Simulation summary

Gd on Mo's site in 2H-MoS2 [P63/mmc] was studied in r2SCAN+rVV10 with HSE06 band edges (remark: not converged with the cell's size; the carriers may be the host's own; this method missed its lab check; 4f levels left out), where its (0/−) thermodynamic transition level above the valence band edge equals 0.17 eV, its (0/−) thermodynamic transition level below the conduction band edge equals 1.31 eV, its (−/2−) thermodynamic transition level above the valence band edge equals 0.91 eV and its (−/2−) thermodynamic transition level below the conduction band edge equals 0.57 eV.

Mg replacing Y in cubic Y2O3 [#206] (on the 24d site with 6 O neighbours at a mean 2.28 Å) was studied in DD-RSH-CAM (remark: a charge may not be stable; the host's gap may be too wide; this method missed its lab check), where its (+/0) thermodynamic transition level above the valence band edge equals 2.27 eV, its (+/0) thermodynamic transition level below the conduction band edge equals 4.81 eV, its (0/−) thermodynamic transition level above the valence band edge equals 2.29 eV and its (0/−) thermodynamic transition level below the conduction band edge equals 4.79 eV.

Within DD-RSH-CAM, C replacing Se in ZnSe is found to have a (0/−) thermodynamic transition level above the valence band edge of 0.93 eV, a (0/−) thermodynamic transition level below the conduction band edge of 2.15 eV, a (−/2−) thermodynamic transition level above the valence band edge of 1.71 eV and a (−/2−) thermodynamic transition level below the conduction band edge of 1.37 eV.

Within r2SCAN with HSE06 band edges, As on C's site in B4C [Cm] (on the 2a site with 6 B neighbours at a mean 1.74 Å) (remark: the host's gap may be too narrow; this method missed its lab check) is found to have a (+/−) thermodynamic transition level above the valence band edge of 3.17 eV and a (+/−) thermodynamic transition level below the conduction band edge of 0.63 eV.